crystal; system; functional; result
β-tin nitride(0001); thickness t = 6.9 Å; HSEsol; electron affinity (EA) 5.02 eV
cubic barium zirconate; In_Zr, 1 of 8 replaced; GGA-PBEsol; "unit cell dimension a 4.187 Å; average distance from the dopant site to its 6 nearest neighbors 2.149 Å; per-atom volume change ΔV/V_0 0.357 %"